DFT results

Compound, Space group, Case, Functional, Result, measured
zinc-blende CdSe, -, spin polarization neglected, r2SCAN+rVV10, density 5.60 g/cm³; cohesive energy 2.74 eV/atom, "CdSe (P63mc): cohesive energy 484 kJ/mol (heats of formation); CdSe (zinc blende, F-43m): density 5.66 g/cm³"
FeO6OsSr2, Fm-3m, -, r²SCAN, density 7.04 g/cm³; energy above competing phases -61 meV/atom; cohesive energy 5.57 eV/atom, -